{"compound": "Th3NiIr2Ga3", "space_group": "P-62m, No. 189", "method": "DFT (r2SCAN)", "calculated band-gap energy [eV]": 0.00}
{"compound": "Rb2NbVH6", "space_group": "P-3m1", "method": "hybrid DFT (HSE06)", "calculated band-gap energy [eV]": 2.55}
{"compound": "CuMnSeI", "space_group": "P4/nmm", "method": "r2SCAN+rVV10", "calculated band-gap energy [eV]": 1.04}
{"compound": "AgHgSI", "space_group": "Pmc21, No. 26", "method": "hybrid DFT (HSE06)", "calculated band-gap energy [eV]": 2.42}
{"compound": "Mo2CoB2", "space_group": "Immm", "method": "DFT (r2SCAN)", "calculated band-gap energy [eV]": 0.00}
{"compound": "CsSrBr3", "space_group": "Cmcm", "method": "hybrid DFT (HSE06)", "calculated band-gap energy [eV]": 5.77}
{"compound": "Mo2ZnN", "space_group": "Cmcm", "method": "DFT-PBE", "calculated band-gap energy [eV]": 0.00}
{"compound": "RbAlH2", "space_group": "Pnma", "method": "hybrid DFT (HSE06)", "calculated band-gap energy [eV]": 1.63}
{"compound": "Li6YScO6", "space_group": "R3, No. 146", "method": "hybrid DFT (HSE06)", "calculated band-gap energy [eV]": 6.52}
{"compound": "Cu4AsTe3", "space_group": "Cmm2", "method": "hybrid DFT (HSE06)", "calculated band-gap energy [eV]": 0.00}
{"compound": "BeTeO4", "space_group": "I-4", "method": "hybrid DFT (HSE06)", "calculated band-gap energy [eV]": 4.91}
{"compound": "ZnFeO2", "space_group": "Fdd2, No. 43", "method": "r2SCAN+U+rVV10", "calculated band-gap energy [eV]": 0.29}
{"compound": "Rb2NiAuF6", "space_group": "P4/mmm, No. 123", "method": "r2SCAN+U", "calculated band-gap energy [eV]": 0.41}
{"compound": "LuCuAu", "space_group": "Imm2, No. 44", "method": "DFT (r2SCAN)", "calculated band-gap energy [eV]": 0.00}
{"compound": "spinel CdAl2O4", "space_group": "Fd-3m", "method": "r2SCANh", "calculated band-gap energy [eV]": 4.32}
{"compound": "Pd6In5", "space_group": "P3m1, No. 156", "method": "DFT (r2SCAN)", "calculated band-gap energy [eV]": 0.00}
{"compound": "LuGeSe3", "space_group": "R-3, No. 148", "method": "DD-RSH-CAM with spin-orbit coupling", "calculated band-gap energy [eV]": 2.36}
{"compound": "V4CrIrSi2", "space_group": "Pm", "method": "DFT (r2SCAN)", "calculated band-gap energy [eV]": 0.00}
{"compound": "Na5TlO3", "space_group": "P3m1", "method": "hybrid DFT (HSE06)", "calculated band-gap energy [eV]": 2.04}
{"compound": "PbMnO3 (lead manganite)", "space_group": "Fd-3m, No. 227", "method": "r2SCAN+rVV10", "calculated band-gap energy [eV]": 0.00}
{"compound": "grossular (Ca3Al2Si3O12)", "method": "DFT (r2SCAN)", "calculated band-gap energy [eV]": 5.87}
{"compound": "ThGeO4 (thorium germanate)", "space_group": "I41/a, No. 88", "method": "DD-r2SCANH with spin-orbit coupling", "calculated band-gap energy [eV]": 7.20}
{"compound": "GdCrRu4Si3", "space_group": "P4/nmm, No. 129", "method": "DFT (r2SCAN)", "calculated band-gap energy [eV]": 0.00}
{"compound": "BaSi2B2O8", "space_group": "Pnma, No. 62", "method": "DFT (r2SCAN)", "calculated band-gap energy [eV]": 6.38}